Computed values

aqueous species Ti(C2O4)3²⁻, octahedral, singlet, ligand bound by 6 carboxyl O; ligand, in any protonation state: oxalate by B3LYP-D4/C-PCM with 12 explicit outer waters => mean coordination bond length ⟨Ti–O(carboxyl)⟩ 1.968 angstrom, number of hydrogen bonds donated to outer-sphere water molecules 0.00, number of hydrogen bonds accepted from outer-sphere water molecules 8